DFT results

Compound; System; Theory; Remark; Result
HfSSe (S-Hf-Se from the bottom) on ZrS2 bilayer sliding from AbC AcB to AbC BaC stacking; stacking sequence read from the bottom up, capital letters denote anions, lattice-matched by strain; rev-vdW-DF2; not checked against measurements; "in-plane lattice constant 3.667 angstrom; change in the vacuum-to-vacuum electric potential difference, top minus bottom -72.1 mV; switchable vertical polarization in 2D (half the absolute difference in areal dipole density between the two states) 0.319 pC/m"
AbA–BcB–AbA–CaC–BcB–CaC-stacked 6-layer MoS2 slab; stacking listed bottom to top, anions in uppercase; rev-vdW-DF2; not checked against measurements; "lattice constant set equal to that of the freestanding monolayer 3.163 angstrom; change in electrostatic potential from the bottom vacuum to the top vacuum 63.5 mV; out-of-plane 2D polarization (positive upward) 0.562 pC/m"